amorphous SiO2 with a surface Si-CH3 density of 4.1 nm⁻², etch step (*O)2Si(CH3)2 + HF(g) + H2O(g) → (*O)2SiF(CH3) + CH4(g) + H2O(g) (HF replacing CH3, with H2O as the proton's relay), at the Si atom initially bonded to two O (1.64, 1.65 Å) and two C (1.84, 1.85 Å), 1.85 Å bond cleaved, 1.45 nm² surface cell by r2SCAN+rVV10 (remark: not checked against measurements; one patch of a glass that a learned potential made; one site of one small amorphous model) → co-adsorption energy of both molecules before reaction (negative if bound) -1.13 eV
hydroxylated monoclinic HfO2(-111) surface (2.3 terminal OH/nm², 2.3 bridging OH/nm²), C atom (in C11H19O2; bonded to 4 C; one of 2 alike) of reacted 2,2,6,6-tetramethyl-3,5-heptanedione (enol) (split into C11H19O2 (on Hf) and H (on O)), adsorbed at a surface density of 0.57 × 10¹⁴ per cm² by PBEsol ΔSCF on r2SCAN+rVV10 geometries (remark: its lab check passed, but had no case like this; other products may be lower) → core-level C 1s binding energy (from the vacuum level of the adsorbate-free surface, calibrated to one measured line) 290.63 eV